According to r²SCAN, a Mo_In center in thortveitite-type In2Si2O7 (1 in 6) has a total spin moment per cell of 3 μ_B.

According to r2SCAN+D3(BJ)-ATM, Rb substituting for Cs in Cs2MoCl4Br2 [I4/mmm] (1 in 8) has a total spin moment per cell of 8 μ_B and a largest local magnetic moment (spin contribution) of 1.498 μ_B.

At the r²SCAN level, a V_Rb^{×} center in Rb2PtH6 [Fm-3m] (36-atom cell) shows a total spin moment per cell of 1 μ_B and a largest local magnetic moment (spin contribution) of 0.025 μ_B.

According to TM, Hf substituting for Ag (4-fold site) in Ag6SiSO8 [I41/amd] (1 in 12) (remark: doubtful) has a total spin moment per cell of 0.430 μ_B and a largest local magnetic moment (spin contribution) of 0.052 μ_B.